First-principles data

Crystal, Space group, Method, Result
Sn4Cu3MgCa2, #115, r2SCAN, number of electrons in occupied 3d states per Cu atom 9.8; DOS-weighted average of E − E_F over occupied Cu 3d states -3.10 eV; number of electrons in occupied 5s states per Sn atom 1.6; DOS-weighted average of E − E_F over occupied Sn 5s states -7.39 eV; number of electrons in occupied 5p states per Sn atom 3.5; DOS-weighted average of E − E_F over occupied Sn 5p states -2.53 eV
Zn8Ir2Ni, #71, r2SCAN, number of electrons in occupied 3d states per Ni atom 9.1; DOS-weighted average of E − E_F over occupied Ni 3d states -1.83 eV; number of electrons in occupied 5d states per Ir atom 8.7; DOS-weighted average of E − E_F over occupied Ir 5d states -2.57 eV; number of electrons in occupied 3d states per Zn atom 10; DOS-weighted average of E − E_F over occupied Zn 3d states -7.49 eV
Cu4Lu3Ge4, #71, r2SCAN, number of electrons in occupied 5d states per Lu atom 2.3; DOS-weighted average of E − E_F over occupied Lu 5d states -3.14 eV; number of electrons in occupied 4f states per Lu atom 14; DOS-weighted average of E − E_F over occupied Lu 4f states -5.02 eV; number of electrons in occupied 3d states per Cu atom 9.7; DOS-weighted average of E − E_F over occupied Cu 3d states -3.51 eV
La2TaIr3Si4, P-4m2, r2SCAN, number of electrons in occupied 5d states per Ir atom 8.0; DOS-weighted average of E − E_F over occupied Ir 5d states -3.14 eV; number of electrons in occupied 3p states per Si atom 2.8; DOS-weighted average of E − E_F over occupied Si 3p states -3.67 eV
VNiRbS3, #11, r2SCAN, number of electrons in occupied 3p states per S atom 4.8; DOS-weighted average of E − E_F over occupied S 3p states -3.37 eV
MnBa4As4, #137, r2SCAN+rVV10, number of electrons in occupied 5p states per Ba atom 6.0; DOS-weighted average of E − E_F over occupied Ba 5p states -13.18 eV; number of electrons in occupied 3d states per Mn atom 5.5; DOS-weighted average of E − E_F over occupied Mn 3d states -2.82 eV; number of electrons in occupied 4s states per As atom 1.8; DOS-weighted average of E − E_F over occupied As 4s states -9.52 eV
GaCo6Sc12, #204, r2SCAN, number of electrons in occupied 4p states per Ga atom 3.1; DOS-weighted average of E − E_F over occupied Ga 4p states -1.59 eV
CoTa2Ti2, #139, r2SCAN, number of electrons in occupied 3d states per Ti atom 2.9; DOS-weighted average of E − E_F over occupied Ti 3d states -1.57 eV; number of electrons in occupied 5d states per Ta atom 4.1; DOS-weighted average of E − E_F over occupied Ta 5d states -1.80 eV; number of electrons in occupied 3d states per Co atom 7.8; DOS-weighted average of E − E_F over occupied Co 3d states -2.29 eV
Fe3Al (triiron aluminide), #194, r2SCAN, number of electrons in occupied 3d states per Fe atom 6.8; DOS-weighted average of E − E_F over occupied Fe 3d states -2.66 eV; number of electrons in occupied 3p states per Al atom 2.7; DOS-weighted average of E − E_F over occupied Al 3p states -3.72 eV
LuB3H12, #226, r2SCAN, number of electrons in occupied 1s states per H atom 0.9; normalized first moment of the occupied H 1s projected density of states about the VBM -2.69 eV
BiBaF5, #15, r2SCAN, number of electrons in occupied 2p states per F atom 5.7; normalized first moment of the occupied F 2p projected density of states about the VBM -2.65 eV
Sn2In3Mg, #65, r2SCAN, number of electrons in occupied 5s states per In atom 1.4; DOS-weighted average of E − E_F over occupied In 5s states -4.74 eV; number of electrons in occupied 5p states per In atom 2.0; DOS-weighted average of E − E_F over occupied In 5p states -3.70 eV; number of electrons in occupied 5s states per Sn atom 1.6; DOS-weighted average of E − E_F over occupied Sn 5s states -6.59 eV
Ba2Cu5F14, C2/c, r2SCAN+U, number of electrons in occupied 5p states per Ba atom 6.0; normalized first moment of the occupied Ba 5p projected density of states about the VBM -9.63 eV; number of electrons in occupied 3d states per Cu atom 9.1; normalized first moment of the occupied Cu 3d projected density of states about the VBM -2.83 eV; number of electrons in occupied 2p states per F atom 5.7; normalized first moment of the occupied F 2p projected density of states about the VBM -2.88 eV
SnCdCsCl5, #15, r2SCAN+rVV10, number of electrons in occupied 5p states per Cs atom 6.0; normalized first moment of the occupied Cs 5p projected density of states about the VBM -7.42 eV; number of electrons in occupied 4d states per Cd atom 10; normalized first moment of the occupied Cd 4d projected density of states about the VBM -8.22 eV; number of electrons in occupied 5s states per Sn atom 1.9; normalized first moment of the occupied Sn 5s projected density of states about the VBM -4.73 eV
Ti3MgO6, #148, r2SCAN+U, number of electrons in occupied 3d states per Ti atom 2.0; normalized first moment of the occupied Ti 3d projected density of states about the VBM -4.38 eV; number of electrons in occupied 2p states per O atom 5.1; normalized first moment of the occupied O 2p projected density of states about the VBM -5.00 eV
BiCoSb, #31, r2SCAN, number of electrons in occupied 3d states per Co atom 8.1; DOS-weighted average of E − E_F over occupied Co 3d states -1.47 eV; number of electrons in occupied 6s states per Bi atom 1.8; DOS-weighted average of E − E_F over occupied Bi 6s states -10.99 eV; number of electrons in occupied 6p states per Bi atom 3.2; DOS-weighted average of E − E_F over occupied Bi 6p states -2.98 eV
In2Ru3La5, #199, r2SCAN, number of electrons in occupied 5d states per La atom 2.1; DOS-weighted average of E − E_F over occupied La 5d states -1.87 eV; number of electrons in occupied 4f states per La atom 0.2; DOS-weighted average of E − E_F over occupied La 4f states -1.40 eV; number of electrons in occupied 4d states per Ru atom 7.4; DOS-weighted average of E − E_F over occupied Ru 4d states -1.82 eV
C24H22Mn3N28, #5, r2SCAN+rVV10, number of electrons in occupied 3d states per Mn atom 5.2; normalized first moment of the occupied Mn 3d projected density of states about the VBM -2.29 eV; number of electrons in occupied 2p states per C atom 2.5; normalized first moment of the occupied C 2p projected density of states about the VBM -6.36 eV; number of electrons in occupied 2p states per N atom 3.3; normalized first moment of the occupied N 2p projected density of states about the VBM -5.75 eV
PbSrLi2I6, #146, r2SCAN+rVV10, number of electrons in occupied 6s states per Pb atom 2.0; normalized first moment of the occupied Pb 6s projected density of states about the VBM -6.86 eV; number of electrons in occupied 6p states per Pb atom 1.5; number of electrons in occupied 5p states per I atom 5.6; normalized first moment of the occupied I 5p projected density of states about the VBM -1.44 eV
LaGeSb, #63, r2SCAN+rVV10, number of electrons in occupied 4p states per Ge atom 2.7; DOS-weighted average of E − E_F over occupied Ge 4p states -2.28 eV; number of electrons in occupied 5s states per Sb atom 1.6; DOS-weighted average of E − E_F over occupied Sb 5s states -9.23 eV; number of electrons in occupied 5p states per Sb atom 3.3; DOS-weighted average of E − E_F over occupied Sb 5p states -2.82 eV
MgAuGa, P-62m, r2SCAN, number of electrons in occupied 5d states per Au atom 9.6; DOS-weighted average of E − E_F over occupied Au 5d states -5.47 eV; number of electrons in occupied 4s states per Ga atom 1.5; DOS-weighted average of E − E_F over occupied Ga 4s states -6.42 eV; number of electrons in occupied 4p states per Ga atom 2.8; DOS-weighted average of E − E_F over occupied Ga 4p states -3.47 eV
RhPdZnAl, P4mm, r2SCAN, number of electrons in occupied 3p states per Al atom 2.2; DOS-weighted average of E − E_F over occupied Al 3p states -4.51 eV
CrGaMgS4, #74, r2SCAN, number of electrons in occupied 4s states per Ga atom 1.0; normalized first moment of the occupied Ga 4s projected density of states about the VBM -6.98 eV; number of electrons in occupied 4p states per Ga atom 1.7; number of electrons in occupied 3d states per Cr atom 4.6; normalized first moment of the occupied Cr 3d projected density of states about the VBM -1.77 eV; number of electrons in occupied 3p states per S atom 4.8
Ta2CrO5N, #1, r2SCAN+U, number of electrons in occupied 2p states per N atom 4.1; normalized first moment of the occupied N 2p projected density of states about the VBM -2.43 eV